{"compound": "Ca₃Mg₂Al(110)", "space_group": "P4/mmm", "system": "d_slab = 5.4 Å", "method": "mTASK", "E_vac − EF [eV]": 2.24}